Computed values

Formula  Symmetry  System  Functional  Remark  Result
Ba2Al4Si3Ge  No. 115  -  PET-MAD-S 1.6 (machine-learned potential)  -  bulk modulus 62 GPa
magnesium bromide  No. 122  with the lattice vectors of MgCl2  DFT-r2SCAN  doubtful: it relaxed to a cell whose proportions differ from the given one's by over 8%  lowest q = 0 optical phonon frequency ν_opt (minus sign if imaginary) 61.11 cm^-1; average ε∞ 2.999; isotropically averaged refractive index n(λ → ∞) 1.732; refractive index difference ne − no -0.001
ZrTiNi6  No. 65  -  vdW-DF3-opt2  -  volume per atom 12.2 Å^3/atom
ZnGa4As4S  No. 160  -  DFT-PBEsol  -  average electron effective mass 0.04 m_e